Simulation summary

r2SCAN gives Ba3HgSnSe2S2F4 (C2221) a ρ_calc of 5.23 g cm⁻³, a formation energy with respect to competing phases of 52 meV/atom and a crystal binding energy relative to isolated atoms of 4.32 eV per atom.
r2SCAN+rVV10 gives SnGeTe2 (R3m) a ρ_calc of 6.28 g cm⁻³, a formation energy with respect to competing phases of 28 meV/atom and a crystal binding energy relative to isolated atoms of 3.28 eV per atom.
r2SCAN gives Gd3Bi3Cd2TeO13 (C2/m) a ρ_calc of 7.09 g cm⁻³, a formation energy with respect to competing phases of 62 meV/atom and a crystal binding energy relative to isolated atoms of 4.82 eV per atom.
r2SCAN gives Ni2Ga2Al (P-3m1) a ρ_calc of 6.98 g cm⁻³, a formation energy with respect to competing phases of -7 meV/atom, a crystal binding energy relative to isolated atoms of 4.22 eV per atom and an electronic density of states at the Fermi level N(E_F) of 0.25 per eV per atom.
Measurements on ZnSe (F-43m) find a density of 5.26 g/cm³ (cubic) and a cohesive energy of 124.5 kcal/mol. r2SCAN+rVV10 gives ZnSe a ρ_calc of 5.33 g cm⁻³, a formation energy with respect to competing phases of -494 meV/atom and a crystal binding energy relative to isolated atoms of 3.01 eV per atom.
r2SCAN gives Hf11Al3B16 (P-3m1) a ρ_calc of 10.31 g cm⁻³, a formation energy with respect to competing phases of 48 meV/atom, a crystal binding energy relative to isolated atoms of 6.90 eV per atom and an electronic density of states at the Fermi level N(E_F) of 0.16 per eV per atom.
When CaWO4 (I41/a) is measured, the density is 6.1 g/cm³ (scheelite, single crystal). r2SCAN gives CaWO4 (I41/a) a ρ_calc of 6.14 g cm⁻³, a formation energy with respect to competing phases of -135 meV/atom and a crystal binding energy relative to isolated atoms of 6.44 eV per atom.
r2SCAN+rVV10 predicts that CsTiTe2 (R-3m) (spin polarization neglected) has a ρ_calc of 5.66 g cm⁻³, a crystal binding energy relative to isolated atoms of 3.66 eV per atom and an electronic density of states at the Fermi level N(E_F) of 1.069 per eV per atom.
r2SCAN predicts that Mg17Zn5Ga2Se24 (Pm) has a ρ_calc of 3.76 g cm⁻³, a formation energy with respect to competing phases of 59 meV/atom and a crystal binding energy relative to isolated atoms of 3.36 eV per atom.
r2SCAN predicts that Ti2Ta3Hg2C4 (P-3m1) has a ρ_calc of 12.30 g cm⁻³, a formation energy with respect to competing phases of 43 meV/atom, a crystal binding energy relative to isolated atoms of 6.55 eV per atom and an electronic density of states at the Fermi level N(E_F) of 0.32 per eV per atom.
r2SCAN predicts that VAl4 (P21/m) has a ρ_calc of 3.57 g cm⁻³, a formation energy with respect to competing phases of 29 meV/atom, a crystal binding energy relative to isolated atoms of 4.05 eV per atom and an electronic density of states at the Fermi level N(E_F) of 0.31 per eV per atom.
r2SCAN+rVV10 predicts that NaLiNb2Te4 (P-3m1) has a ρ_calc of 6.32 g cm⁻³, a formation energy with respect to competing phases of 14 meV/atom and a crystal binding energy relative to isolated atoms of 4.04 eV per atom.
r2SCAN gives Bi2Hf31Ti11O88 (P1) a ρ_calc of 8.99 g cm⁻³, a formation energy with respect to competing phases of 44 meV/atom and a crystal binding energy relative to isolated atoms of 7.33 eV per atom.
r2SCAN+rVV10 gives Zr2SeS3 (R-3m) a ρ_calc of 4.12 g cm⁻³, a formation energy with respect to competing phases of 10 meV/atom and a crystal binding energy relative to isolated atoms of 5.71 eV per atom.
LDA predicts that ScHf6Zr3N12 (P2/m) has a ρ_calc of 9.66 g cm⁻³, a formation energy with respect to competing phases of 24 meV/atom and an electronic density of states at the Fermi level N(E_F) of 0.24 per eV per atom.
In the lab, Sr2PrSbO6 (tetragonal) shows a density of 6.02 g/cm³. r2SCAN predicts that Sr2PrSbO6 (P21/c) has a ρ_calc of 5.92 g cm⁻³ and a formation energy with respect to competing phases of -17 meV/atom.
r2SCAN gives Na8Al6Si6O25 (P23) a ρ_calc of 2.17 g cm⁻³, a formation energy with respect to competing phases of 61 meV/atom and a crystal binding energy relative to isolated atoms of 5.72 eV per atom.
r2SCANh gives Ag15ZnSiP15N32 (I-4) a ρ_calc of 6.23 g cm⁻³ and a formation energy with respect to competing phases of 129 meV/atom.
revTPSS gives Sc4Ir7As6 (Im-3m) a ρ_calc of 12.19 g cm⁻³ and an electronic density of states at the Fermi level N(E_F) of 0.35 per eV per atom.
r2SCAN predicts that Ga2Ti3O8 (P-3m1) has a ρ_calc of 3.98 g cm⁻³ and a crystal binding energy relative to isolated atoms of 5.96 eV per atom.
r2SCAN predicts that V15OsB16 (Pmm2) has a ρ_calc of 6.50 g cm⁻³, a formation energy with respect to competing phases of 8 meV/atom, a crystal binding energy relative to isolated atoms of 6.41 eV per atom and an electronic density of states at the Fermi level N(E_F) of 0.38 per eV per atom.
r2SCAN gives GaSnSbO6 (Cmmm) a ρ_calc of 6.69 g cm⁻³, a formation energy with respect to competing phases of 6 meV/atom and a crystal binding energy relative to isolated atoms of 4.68 eV per atom.
r2SCAN predicts that Y24FeSi7 (Pm) has a ρ_calc of 4.42 g cm⁻³, a formation energy with respect to competing phases of 38 meV/atom, a crystal binding energy relative to isolated atoms of 4.68 eV per atom and an electronic density of states at the Fermi level N(E_F) of 0.40 per eV per atom.
r2SCAN+rVV10 predicts that Li2MgO2 (P63/mmc) has a ρ_calc of 2.50 g cm⁻³, a formation energy with respect to competing phases of 99 meV/atom and a crystal binding energy relative to isolated atoms of 4.47 eV per atom.